With rev-vdW-DF2, we obtain for an atomic Cl adlayer on the Mo/Si-terminated (110) surface of tetragonal MoSi2 (in-plane cell area 1.25 nm²) (remark: the surface itself rearranges) a Φ at 12.0 adsorbates per nm² of 5.67 eV and a mean atoms-in-molecules (Bader) net charge per adsorbate at 12.0 per square nanometre of -0.57 e.